DFT results

ZrSi₂O₆ [C222, #21] ((100)-plane biaxial strain: -4.5%, cell clamped out of plane) was studied in DFT-PBEsol, where its mean nearest-neighbour distance equals 1.635 Å, its minimum first-shell distance around Si equals 1.592 Å and its distance from silicon to the furthest atom in its first coordination sphere equals 1.604 Å.
InGaSb₂ [P3m1, #156] ((0001)-plane biaxial strain: +2%, cell clamped out of plane) was studied in DFT-PBEsol, where its mean nearest-neighbour distance equals 2.725 Å, its minimum first-shell distance around In equals 2.805 Å and its distance from indium to the furthest atom in its first coordination sphere equals 2.837 Å.
B2NAs [C2/m] (on the lattice of B2NP) was studied in rev-vdW-DF2, where its mean nearest-neighbour distance equals 1.619 Å and its average of the 3 shortest interatomic distances from the As site equals 2.105 Å.
Li₅In₄ [P3̄m1, #164] (uniaxial strain ∥ [112̄0]: +0.8%) was studied in DFT-r2SCAN (remark: doubtful: the cell may not be fully relaxed), where its mean nearest-neighbour distance equals 2.875 Å and its minimum first-shell distance around In equals 2.836 Å.
HfSnSe₄ [P3̄m1, #164] ((0001)-plane biaxial strain: +1.6%, cell clamped out of plane) was studied in PBE+D3(BJ), where its mean nearest-neighbour distance equals 2.711 Å, its minimum first-shell distance around Sn equals 2.729 Å and its distance from tin to the furthest atom in its first coordination sphere equals 2.729 Å.
cubic SrCl₂ (+1.5% shear, axes [110] and [001]) was studied in DFT-PBE, where its mean nearest-neighbour distance equals 3.035 Å, its minimum first-shell distance around Sr equals 3.035 Å and its distance from strontium to the furthest atom in its first coordination sphere equals 3.065 Å.
Within DFT-PBE, ScTaO4 [P-4m2] (on the lattice of YTaO4) is found to have a mean nearest-neighbour distance of 2.039 Å and an average of the 4 shortest interatomic distances from the Sc site of 2.084 Å.
Fe₆CoPt₅ [P4/mmm, #123] (at the lattice parameters of Fe₆CoNi₅) was studied in DFT-PBEsol, where its mean nearest-neighbour distance equals 2.450 Å and its average of the 12 shortest interatomic distances from the Pt site equals 2.489 Å.
TaWCo₆ [P6̄m2, #187] ((112̄0)-plane biaxial strain: +1.5%, cell clamped out of plane) was studied in DFT-PBEsol, where its mean nearest-neighbour distance equals 2.466 Å, its minimum first-shell distance around Co equals 2.412 Å and its distance from cobalt to the furthest atom in its first coordination sphere equals 2.702 Å.
Within DFT-PBEsol, AgPd6AuSn4 [C2/m] (+2% biaxial strain in the (001) plane, other dimensions held) is found to have a mean nearest-neighbour distance of 2.742 Å, a minimum first-shell distance around Ag of 2.861 Å and a distance from silver to the furthest atom in its first coordination sphere of 3.149 Å.
Within DFT-PBE, Mn₂Fe₅ [R3̄m, #166] (under uniaxial strain of +4.5% in the [0001] direction, other dimensions fixed) (remark: doubtful) is found to have a mean nearest-neighbour distance of 2.447 Å, a minimum first-shell distance around Fe of 2.447 Å and a distance from iron to the furthest atom in its first coordination sphere of 2.539 Å.
Within DFT-PBEsol, Ba₃IrMn₂O₉ [R3m, #160] ((0001)-plane biaxial strain: -4.5%, cell clamped out of plane) is found to have a mean nearest-neighbour distance of 2.049 Å, a minimum first-shell distance around Ba of 2.685 Å and a distance from barium to the furthest atom in its first coordination sphere of 3.437 Å.
An isolated sheet of NiO was studied in DFT-PBEsol, where its mean nearest-neighbour distance equals 1.887 Å, its distance between the outermost atomic planes equals 0.031 Å, its cell length a equals 3.774 Å and its average of the 4 shortest interatomic distances from the Ni site equals 1.887 Å.
HfTiNb₂Si₄ [Pm, #6] ((100)-plane biaxial strain: +1.5%, cell clamped out of plane) was studied in DFT-r2SCAN, where its mean nearest-neighbour distance equals 2.528 Å, its minimum first-shell distance around Nb equals 2.604 Å and its distance from niobium to the furthest atom in its first coordination sphere equals 2.834 Å.
A sheet of BiSbSTe2 (+4.5% biaxial strain in its plane) was studied in DFT-PBEsol, where its mean nearest-neighbour distance equals 2.990 Å, its distance between the outermost atomic planes equals 6.555 Å, its minimum first-shell distance around S equals 2.945 Å and its distance from sulfur to the furthest atom in its first coordination sphere equals 3.003 Å.
Within DFT-PBE, hcp Co [P6₃/mmc, #194] ((0001)-plane biaxial strain: +1.6%, cell clamped out of plane) is found to have a mean nearest-neighbour distance of 2.490 Å, a minimum first-shell distance around Co of 2.490 Å and a distance from cobalt to the furthest atom in its first coordination sphere of 2.531 Å.
Ba₂ZrTiO₆ [P4/mmm, #123] ((001)-plane biaxial strain: +2%, cell clamped out of plane) was studied in DFT-PBE, where its mean nearest-neighbour distance equals 2.236 Å, its minimum first-shell distance around Zr equals 2.080 Å and its distance from zirconium to the furthest atom in its first coordination sphere equals 2.165 Å.
Within DFT-PBE, MnFe₂Co₂Ni₇ [Pmmm, #47] ((001)-plane biaxial strain: -3%, cell clamped out of plane) is found to have a mean nearest-neighbour distance of 2.435 Å, a minimum first-shell distance around Fe of 2.419 Å and a distance from iron to the furthest atom in its first coordination sphere of 2.490 Å.
Within DFT (LDA), MoB [I41/amd] (-3.6% biaxial strain in the (110) plane, other dimensions held) is found to have a mean nearest-neighbour distance of 2.012 Å, a minimum first-shell distance around B of 1.810 Å and a distance from boron to the furthest atom in its first coordination sphere of 1.810 Å.
Within DFT-PBEsol, Pd2Ni2SiGe3 [Pm] (+3% biaxial strain in the (001) plane, other dimensions held) is found to have a mean nearest-neighbour distance of 2.399 Å, a minimum first-shell distance around Pd of 2.477 Å and a distance from palladium to the furthest atom in its first coordination sphere of 3.046 Å.
Within DFT-r2SCAN, TiWO5 [I4mm] (on the lattice of HfWO5) is found to have a mean nearest-neighbour distance of 1.894 Å and an average of the 5 shortest interatomic distances from the Ti site of 1.964 Å.
SrSn3O4 [Cm] (on the lattice of CdSn3O4) was studied in rev-vdW-DF2, where its mean nearest-neighbour distance equals 2.173 Å and its average of the 4 shortest interatomic distances from the Sr site equals 2.402 Å.
Within PBE+D3(BJ), WMoS₂Te₂ [P6̄m2, #187] ((0001)-plane biaxial strain: +4.5%, cell clamped out of plane) is found to have a mean nearest-neighbour distance of 2.603 Å, a minimum first-shell distance around W of 2.723 Å and a distance from tungsten to the furthest atom in its first coordination sphere of 2.723 Å.
Ba₂SnTiO₆ [P4/mmm, #123] ((110)-plane biaxial strain: +1%, cell clamped out of plane) was studied in DFT-PBE, where its mean nearest-neighbour distance equals 2.206 Å, its minimum first-shell distance around O equals 1.985 Å and its distance from oxygen to the furthest atom in its first coordination sphere equals 2.154 Å.